We ran r²SCAN on COTe (R3m, #160) (under 1 GPa pressure) and found that its hole mass (harmonic mean over directions) is 1.420 m_e.
We ran LDA on GeSe2 (P4_12_12, #92) (+4.5% shear, axes [100] and [001]) and found that its hole mass (harmonic mean over directions) is 0.382 m_e, its median energy of the optical transitions is 3.571 eV, its energy relative to the unstrained cell is 4.254 meV/atom and its shear stress is 1.204 GPa.
When Mo3S4Se2 (Cm, #8) ((001) plane strained biaxially by +3%, remaining dimensions unchanged) is calculated with rev-vdW-DF2, the hole mass (harmonic mean over directions) is 0.809 m_e, the energy relative to the unstrained cell is 14.74 meV/atom and the mean in-plane stress, positive in tension is 4.149 GPa.
We ran r2SCAN+D3(BJ) on C6H18Si2Se (C2/c) (remark: doubtful) and found that its hole mass (harmonic mean over directions) is 6.407 m_e.
When MgCu2In2S5 (Cc) is calculated with r²SCAN, the hole mass (harmonic mean over directions) is 0.718 m_e and the energy relative to the Cm order is -1.247 meV/atom.
We ran LDA on CS2 (Pnma, #62) and found that its hole mass (harmonic mean over directions) is 1.562 m_e.
We ran LDA on Lu3O4I (P4/mmm) and found that its hole mass (harmonic mean over directions) is 1.160 m_e.
When C4H6AuF6N2P (Pa-3, #205) (under uniaxial strain of -2% in the [110] direction) is calculated with r2SCAN+D3(BJ) (remark: doubtful), the hole mass (harmonic mean over directions) is 4.883 m_e.
We ran PBEsol on Bi2Se3 (P2_1/m, #11) and found that its hole mass (harmonic mean over directions) is 0.605 m_e and its median energy of the optical transitions is 2.632 eV. As measured, Bi2Se3 (R-3m) has a hole mass of 0.25 m_e (1e+19 carriers per cm³, density-of-states, p-type, approximate).
When GaInO4Zn (R3m, #160) (+1.5% isotropic strain within the (11-20) plane) is calculated with r²SCAN (remark: doubtful), the hole mass (harmonic mean over directions) is 1.207 m_e.
We ran r2SCAN+D3(BJ) on Al3InS4 (P6_3mc, #186) and found that its hole mass (harmonic mean over directions) is 0.700 m_e and its median energy of the optical transitions is 6.087 eV.
When Al5As7Ga3P (R3m, #160) (in the unit cell of In3Al5PAs7) is calculated with PBEsol, the hole mass (harmonic mean over directions) is 0.129 m_e.
We ran PBEsol on Ca4Te5Zn (R-3m, #166) and found that its hole mass (harmonic mean over directions) is 0.310 m_e.
We ran PBEsol on SiTe4Zn2 (I-42m, #121) and found that its hole mass (harmonic mean over directions) is 0.260 m_e, its shear modulus (Hill average) is 18.86 GPa, its Young's modulus (Hill average) is 47.52 GPa, its elastic constant C11 is 52.06 GPa and its elastic constant C12 is 15.67 GPa.
We ran LDA on O6SeY2 (I-42m, #121) (remark: doubtful) and found that its hole mass (harmonic mean over directions) is 1.966 m_e.
When O3SnSr (Imma, #74) is calculated with GLLB-SC (remark: doubtful), the hole mass (harmonic mean over directions) is 1.960 m_e.
We ran r2SCAN+D3(BJ) on HfO5SeZr (Pm, #6) (remark: doubtful) and found that its hole mass (harmonic mean over directions) is 0.665 m_e.
When C6H11AuCl2S3 (P2_12_12_1, #19) (+2% [001] uniaxial strain, lateral dimensions fixed) is calculated with r2SCAN+D3(BJ)-ATM, the hole mass (harmonic mean over directions) is 4.957 m_e.
We ran r2SCAN+rVV10 on C19Cr2Fe3O19Sb2 (P-1, #2) (under uniaxial strain of -2% in the [010] direction) (remark: doubtful) and found that its hole mass (harmonic mean over directions) is 4.001 m_e.
We ran PBEsol on Pb2CdZnSe4 (Pm) and found that its hole mass (harmonic mean over directions) is 0.544 m_e.
We ran r²SCAN on Ag2SSe3SiZn (Cm, #8) (+1.2% isotropic strain within the (001) plane) (remark: doubtful) and found that its hole mass (harmonic mean over directions) is 0.546 m_e.
We ran r²SCAN on 1:2 ordered perovskite Ba3Nb2NiO9 (remark: doubtful) and found that its hole mass (harmonic mean over directions) is 3.845 m_e.
We ran LDA on chalcopyrite AgGaSe2 (I-42d, #122) (+0.75% shear, axes [110] and [001]) (remark: doubtful: the gap is so narrow that the bands may be inverted) and found that its hole mass (harmonic mean over directions) is 0.093 m_e.
When I6Pb2Sn (R-3m, #166) is calculated with LDA (remark: doubtful), the hole mass (harmonic mean over directions) is 1.409 m_e.